r²SCAN predicts that trigonal CrRhSn2 (P-3m1, No. 164) has a crystal density of 8.47 g/cm3, a decomposition energy ΔEd (compound minus competing phases) of 28 meV per atom, an energy of cohesion of 4.14 eV atom⁻¹ and a Fermi-level density of states of 0.30 per eV per atom.
r²SCAN+rVV10 predicts that trigonal FeAlSb (P3m1, No. 156) has a crystal density of 5.27 g/cm3, a decomposition energy ΔEd (compound minus competing phases) of 162 meV per atom, an energy of cohesion of 3.85 eV atom⁻¹ and a Fermi-level density of states of 0.39 per eV per atom.
r²SCAN predicts that Ti11CrGa6 (P-62m) has a crystal density of 5.77 g/cm3, a decomposition energy ΔEd (compound minus competing phases) of 28 meV per atom, an energy of cohesion of 4.43 eV atom⁻¹ and a Fermi-level density of states of 0.53 per eV per atom.
r²SCAN gives B6O3N4 (Fdd2) a crystal density of 2.21 g/cm3, a decomposition energy ΔEd (compound minus competing phases) of 25 meV per atom and an energy of cohesion of 6.79 eV atom⁻¹.
r²SCAN gives tetragonal Ti6CuGa (I4/mmm, No. 139) a crystal density of 5.43 g/cm3, a decomposition energy ΔEd (compound minus competing phases) of 20 meV per atom, an energy of cohesion of 4.55 eV atom⁻¹ and a Fermi-level density of states of 0.74 per eV per atom.
r²SCAN+rVV10 predicts that monoclinic MgGaAt5 (C2/m, No. 12) has a crystal density of 6.65 g/cm3 and a decomposition energy ΔEd (compound minus competing phases) of 7 meV per atom.
r²SCAN gives LiMnSi2B12 (Pnma) a crystal density of 2.91 g/cm3, a decomposition energy ΔEd (compound minus competing phases) of 104 meV per atom, an energy of cohesion of 5.62 eV atom⁻¹ and a Fermi-level density of states of 0.09 per eV per atom.
r²SCAN gives orthorhombic Al2O3 (Cmc21, No. 36) a crystal density of 2.58 g/cm3, a decomposition energy ΔEd (compound minus competing phases) of 98 meV per atom and an energy of cohesion of 6.35 eV atom⁻¹. Experimentally, Al2O3 (phase not stated) has a cohesive energy of 6.33 eV per atom (atomization enthalpy at 298 K, from measured heats, thermochemical cycle). Experimentally, Al2O3 (α (corundum), R-3c) has a density of 3.97 g/cm³ (298 K).
r²SCAN predicts that KNaAg2(NO3)2F2 (Imm2) has a crystal density of 3.75 g/cm3, a decomposition energy ΔEd (compound minus competing phases) of 57 meV per atom and an energy of cohesion of 3.59 eV atom⁻¹.
r²SCAN predicts that monoclinic SrCoSb2S5 (P21/c, No. 14) has a crystal density of 4.12 g/cm3, a decomposition energy ΔEd (compound minus competing phases) of 50 meV per atom and an energy of cohesion of 3.74 eV atom⁻¹.
r²SCAN+rVV10 gives monoclinic Y3O4 (C2/m, No. 12) a crystal density of 5.29 g/cm3, a decomposition energy ΔEd (compound minus competing phases) of 48 meV per atom and an energy of cohesion of 7.18 eV atom⁻¹.
r²SCAN+rVV10 gives orthorhombic Mg2(BO3)(OH) (Ama2, No. 40) a crystal density of 1.89 g/cm3 and an energy of cohesion of 5.45 eV atom⁻¹.